At the rev-vdW-DF2 level, an ordered monolayer of the amine C8H19N (R-NH2 → RNH2*, R = octyl) on pristine GaN(101̄0) (3.04 molecules per square nanometre, with 1 in the computational cell) (remark: protons moved, so the layer isn't quite the equation's product) shows a gauche defect count of the molecular tails of 0 per cell, a number of adsorbate–surface bonds averaged over the molecules of 1 per molecule and a bond distance between the adsorbate N and the surface Ga of 1.90 Å.
According to rev-vdW-DF2, an ordered monolayer of the carboxylic acid C12H25NO2 (R-COOH → RCOO* + ½ H2, R = 11-aminoundecyl) on clean W(110) (4.04 molecules per square nanometre, with 2 in the computational cell) (remark: a carboxylate has bent over, and binds through its carbon too) has a gauche defect count of the molecular tails of 0 per cell, a number of adsorbate–surface bonds averaged over the molecules of 4 per molecule, a bond length ⟨r(O_mol–W_surf)⟩ of 2.15 Å and a bond length ⟨r(C_mol–W_surf)⟩ of 2.45 Å.
At the rev-vdW-DF2 level, an ordered monolayer of the phosphonic acid C12H24F3O3P (R-PO(OH)2 → RPO3H* + ½ H2, R = 12,12,12-trifluorododecyl) on clean Rh(111) (4.02 molecules per square nanometre, with 1 in the computational cell) shows a gauche defect count of the molecular tails of 0 per cell, a number of adsorbate–surface bonds averaged over the molecules of 2 per molecule and a bond length ⟨r(O_mol–Rh_surf)⟩ of 2.13 Å.
According to rev-vdW-DF2, an ordered monolayer of the carboxylic acid C5H10O2 (R-COOH → RCOO* + ½ H2, R = butyl) on clean Ni(111) (5.5 molecules per square nanometre, with 2 in the computational cell) has a gauche defect count of the molecular tails of 0 per cell, a number of adsorbate–surface bonds averaged over the molecules of 2 per molecule and a bond length ⟨r(O_mol–Ni_surf)⟩ of 1.94 Å.
At the rev-vdW-DF2 level, an ordered monolayer of the phosphonic acid C12H27O3P (R-PO(OH)2 → RPO3H* + H*, R = dodecyl, H* on a surface anion) on bare rutile SnO2(110) (3.11 molecules per nm², 2 per cell) (remark: sensitive to the slab's thickness; a proton has passed between the heads, so the equation gives their average form) shows a gauche defect count of the molecular tails of 0 per cell, a number of adsorbate–surface bonds averaged over the molecules of 1.5 per molecule and a bond length ⟨r(O_mol–Sn_surf)⟩ of 2.10 Å.
According to rev-vdW-DF2, an ordered monolayer of the silanetriol C11H26O4Si (O-H* + R-Si(OH)3 → O-Si(OH)2R* + H2O, R = 11-hydroxyundecyl) on 4H-SiC(0001), with one OH on each top Si atom (4.88 molecules per nm², 2 per cell) (remark: on the hexagonally stacked one of this polytype's two terraces; the silanes aren't cross-linked) has a gauche defect count of the molecular tails of 0 per cell, a number of adsorbate–surface bonds averaged over the molecules of 1 per molecule and a bond length ⟨r(Si_mol–O_surf)⟩ of 1.67 Å.
At the rev-vdW-DF2 level, an ordered monolayer of the alkyne C12H5F17 (R-C≡CH → RCC* + ½ H2, R = 1H,1H,2H,2H-perfluorodecyl) on clean Ru(0001) (3.17 molecules per square nanometre, with 2 in the computational cell) shows a gauche defect count of the molecular tails of 0 per cell, a number of adsorbate–surface bonds averaged over the molecules of 6 per molecule and a bond length ⟨r(C_mol–Ru_surf)⟩ of 2.16 Å.
At the rev-vdW-DF2 level, an ordered monolayer of the sulfonic acid C10H5F17O3S (R-SO3H → RSO3* + H*, R = 1H,1H,2H,2H-perfluorodecyl, H* on a surface anion) on bare (101)-oriented anatase TiO₂ substrate (2.58 molecules per square nanometre, with 1 in the computational cell) shows a gauche defect count of the molecular tails of 0 per cell, a number of adsorbate–surface bonds averaged over the molecules of 2 per molecule and a bond length ⟨r(O_mol–Ti_surf)⟩ of 2.11 Å.